Simulation summary

Task: estimate the r²SCAN result for delafossite CuInO2 (R-3m).
Answer: Cu RMS displacement per axis at 0 K 0.050 Å, In RMS displacement per axis at 0 K 0.034 Å and O RMS displacement per axis at 0 K 0.053 Å

Task: estimate the r²SCAN result for Ti3InO (Cmcm).
Answer: Ti RMS displacement per axis at 0 K 0.042 Å, In RMS displacement per axis at 0 K 0.035 Å and O RMS displacement per axis at 0 K 0.053 Å